DFT results

compound & space group & case & functional & change in volume [%] \\
\hline
tetragonal TiCo4Al3 & I4/mmm, tetragonal & at 3 GPa & r²SCAN & -1.541 \\
D022 TaPd3 & - & at 5 GPa & r²SCAN & -2.034 \\